With PBEsol+U, we obtain for tetragonal NbMoAl6 in P4/mmm (remark: doubtful) a N(E) within ~0.4 eV of EF of 0.364 states/eV per atom.